We ran LDA on In3Al3SeSTe4 in Cm (remark: doubtful: it includes the strain energy of another functional's geometry) and found that its enthalpy of mixing ΔH_mix from the Cm end members In3Al3S2Te4 and In3Al3Se2Te4 is 0.691 meV atom⁻¹.